According to transition-state theory with Eckart tunneling on ωB97M-V//ωB97X-D3(BJ), SiF₄ + SiCl₂ → SiCl₂FSiF₃ (insertion, gas phase) (remark: this method missed its lab check on rates; may be far slower at low pressure) has a decadic logarithm of the reaction rate constant in cm³ per molecule per second at 100 °C in the high-pressure limit of -25.0, a decadic logarithm of the reaction rate constant in cm³ per molecule per second at 200 °C in the high-pressure limit of -22.7, a decadic logarithm of the reaction rate constant in cm³ per molecule per second at 300 °C in the high-pressure limit of -21.1 and a decadic logarithm of the reaction rate constant in cm³ per molecule per second at 400 °C in the high-pressure limit of -20.0. At the HSE06 ΔSCF on r2SCAN geometries level, a substitutional Ir impurity at the Al site in 2H-aluminium nitride (charge +2, atom: Al with 4 N at 1.86 to 1.95 Å, 3.0 Å from the defect) (remark: such values missed their lab check, which had only other elements) shows an Al 2p BE shift vs. pristine crystal of 1.07 eV. According to r2SCAN ΔSCF, Mg on Ga's site next to interstitial H in beta-Ga2O3 [C2/m] (charge 0, on the Ga site with 6 O at 1.94 to 2.07 Å, atom: O with 1 H at 0.98 Å, 2 Ga at 1.91 to 2.09 Å and 1 Mg at 2.19 Å, 1.0 Å from the defect) (remark: such values missed their lab check) has a ΔEB(O 1s) relative to the same site in the perfect lattice of 2.05 eV, an O 1s XPS chemical shift vs. the mean of all oxygen sites in the defect-free crystal of 1.83 eV, an O 1s BE shift due to initial-state effects, relative to the same lattice site in the pristine bulk of 1.46 eV and a final-state contribution to the O 1s core-level shift relative to the same site in the perfect crystal of 0.59 eV. At the RPBE//rev-vdW-DF2 level, CHCHCHC adsorbed on Ru(10-11) (remark: the same calculation in rev-vdW-DF2 missed its lab check) shows an energy of formation from CH₄(g) and H₂(g) of 4.15 eV. According to HSE06 on r2SCAN geometries, an O atom (bonded to 3 In; to 4 In without the defect; 2.10 Å from the defect) at an O vacancy (charge +2; the missing O was bonded to 2 In and 1 Zn; nearest metals In at 2.3 Å, In at 2.6 Å, Zn at 2.8 Å, Ga at 2.9 Å and Ga at 3.4 Å) in amorphous 3:2:1 indium-gallium-zinc oxide (remark: such values missed their lab check; a learned potential made the glass) has an oxygen-17 quadrupolar coupling C_Q of 5.46 MHz. At the rev-vdW-DF2 level, AlH3(N(CH3)3) adsorbed on Al/Ni-terminated NiAl(110) precovered with 6.4 Cl per nm² (0.94 nm² cell) (remark: the layer rearranges into a higher form than its reference, and a lower one may exist; the search may have missed a lower arrangement of the layer) shows a closest Al(ads)–Ni(surf) contact of 2.46 angstrom, a shortest Al_ads–Al_surf distance of 2.71 angstrom, a closest H(ads)–Ni(surf) contact of 1.57 angstrom, a closest H(ads)–Al(surf) contact of 1.68 angstrom, an Al–N bond length in the adsorbate of 2.07 angstrom and a max. C-N bond length (adsorbate) of 1.50 angstrom. According to r2SCAN+rVV10, the reaction Ge2H6(g) → GeH3* + GeH3* (dissociative adsorption; the two halves go to facing atoms of two dimer rows) at whichever two nearby dimer atoms give the lowest path (bare Si and bare Si) on clean strained Si(001)-(2×1), ε∥ = +3.0% (2.51 nm² cell) has a difference in zero-point energy between the transition state and the adsorbed state of 0.00 eV, a zero-point correction to ETS, with the separated reactants as the zero of energy of 0.00 eV and a zero-point energy correction to the adsorption energy before reaction of 0.01 eV. At the B3LYP-D4/C-PCM with 12 explicit outer waters level, the aqueous species Ru(NH₃)(OH)(H₂O)₄⁺ (octahedral, singlet) shows a Ru–NH₃ distance (mean) of 2.104 angstrom, a ⟨r(Ru–OOH)⟩ of 2.127 angstrom, a mean Ru–O(water) bond distance of 2.181 angstrom, a number of H-bonds donated to outer-shell waters of 9 and a number of H-bonds accepted from outer-shell waters of 5.